Calculated properties

r²SCAN run on GaAlN2 in P3m1, +3% biaxial strain in the (0001) plane finished: reciprocal of the direction-averaged inverse hole effective mass = 0.593 mₑ